Simulation summary

Calculations on the (10-11) surface of YBe2 in P6/mmm with r2SCAN (remark: on (10−11), next to Be and Y) yield an energy of CH4's fragments side by side in r2SCAN of -0.88 eV. With r2SCAN, we obtain for the (101) face of strontium nitride fluoride (Sr2NF) in No. 62 (remark: on (101), C next to Sr, H to N) an energy of CH4's fragments side by side in r2SCAN of -1.15 eV. Calculations on a (001)-oriented Rh5Ru2O12 surface in No. 2 with r2SCAN (remark: on (001), next to Ru) yield an energy of CH4's fragments side by side in r2SCAN of 0.46 eV. With r2SCAN, we obtain for a (100)-oriented Sc4Ru2ZnGa surface in No. 123 (remark: on the Sc2RuZn side of (100), next to Ru and Sc) an energy of CH4's fragments side by side in r2SCAN of -1.23 eV. With r2SCAN, we obtain for the (11-222) surface of SrO in P-3m1 (remark: on (1 1 −2 22), C next to Sr, H to O) an energy of CH4's fragments side by side in r2SCAN of -0.08 eV. Calculations on a (10-10)-oriented Zn2TiON2 surface in No. 186 with r2SCAN (remark: on (10−10), C next to Ti, H to N) yield an energy of CH4's fragments side by side in r2SCAN of -1.06 eV. Calculations on a (210)-oriented Pt2Be2Zn surface in No. 127 with r2SCAN (remark: on (210), C next to Be, H to Pt) yield an energy of CH4's fragments side by side in r2SCAN of 0.02 eV. Calculations on a (210)-oriented TaNbSi surface in No. 62 with r2SCAN (remark: on (210), next to Nb and Ta) yield an energy of CH4's fragments side by side in r2SCAN of -1.53 eV. With r2SCAN, we obtain for a (10-10)-oriented wurtzite indium phosphide surface in No. 186 (remark: on (10−10), nearest to In and P) an energy of CH4's fragments side by side in r2SCAN of 1.32 eV. Calculations on a (11-21)-oriented LaIrIn surface in No. 189 with r2SCAN (remark: on the IrIn side of (11−21), nearest to Ir) yield an energy of CH4's fragments side by side in r2SCAN of 0.12 eV. Calculations on the (001) surface of Mo10Ru15Ir14Zn21 in C2/m with r2SCAN (remark: on the first side of (001), nearest to Ru) yield an energy of CH4's fragments side by side in r2SCAN of 0.19 eV. With r2SCAN, we obtain for a (0001)-oriented Rh5Ge3 surface in No. 166 (remark: on the second side of (0001), next to Rh) an energy of CH4's fragments side by side in r2SCAN of 0.64 eV. With r2SCAN, we obtain for the (135) surface of YNiIn2 in Cmcm (remark: on (135), next to Ni and Y) an energy of CH4's fragments side by side in r2SCAN of -0.20 eV. Calculations on the (112) surface of NdNiGe in I41md with r2SCAN (remark: on the Ni side of (112), nearest to Ni) yield an energy of CH4's fragments side by side in r2SCAN of -0.54 eV. With r2SCAN, we obtain for a (112)-oriented Pd4Se surface in No. 114 (remark: on the Pd side of (112), nearest to Pd) an energy of CH4's fragments side by side in r2SCAN of 0.23 eV. Calculations on the (221) surface of Co5Ni3 in Cmmm with r2SCAN (remark: on (221), nearest to Co and Ni) yield an energy of CH4's fragments side by side in r2SCAN of -0.04 eV.